Calculated properties

With scalar-relativistic r²SCAN, we obtain for an isolated Si⁰–Si⁰ atom pair (lowest electronic state found, relative to the separate atoms) (remark: not checked against measurements) an interaction energy (0.9 Å apart) of 75.81 eV, an interaction energy (1 Å apart) of 51.08 eV, an interaction energy (1.1 Å apart) of 34.69 eV, an interaction energy (1.2 Å apart) of 23.18 eV, an interaction energy (1.3 Å apart) of 14.84 eV and an interaction energy (1.4 Å apart) of 8.808 eV.

Calculations on the point defect Mg(Mo) in 2H-MoSe2 (P6_3/mmc) (with the pure elements as reservoirs) with HSE06 (remark: a hybrid suits this metal reservoir poorly; not checked against measurements) yield a formation energy with Fermi level in mid gap of 2.67 eV, a most stable charge with Fermi level in mid gap of -1 e, a formation energy with Fermi level at valence band top (charge 0) of 3.11 eV, a formation energy with Fermi level at valence band top (charge -1) of 3.38 eV and a formation energy with Fermi level at valence band top (charge -2) of 4.40 eV.